Calculated properties

Q: What does r2SCAN with hybrid band edges give for a film of Mg0.8Si0.2O0.87N0.22 on GaN (remark: a learned potential made the glass)?
A: The valence-band offset (GaN minus Mg0.8Si0.2O0.87N0.22) is 0.605 eV.

Q: What does r2SCAN with HSE06 band edges give for a largely disordered AlCu electrode on ZrO2, with 4.5 interfacial O atoms per nm² (remark: a learned potential made the glass; doubtful)?
A: The EF − Ev at the interface is 4.114 eV.